Simulation summary

Calculations on a Ga atom (bonded to 5 O; 3.64 Å from the defect) at interstitial H (charge +1; as a hydroxyl; nearest metals Ga at 2.6 Å, In at 2.6 Å, Zn at 2.6 Å, Zn at 2.9 Å and Ga at 3.2 Å) in amorphous InGaZnO4 with HSE06 on r2SCAN geometries (remark: such values missed their lab check; a learned potential made the glass; includes a lasting rearrangement of the glass) yield a ⁷¹Ga C_Q of 18.7 MHz.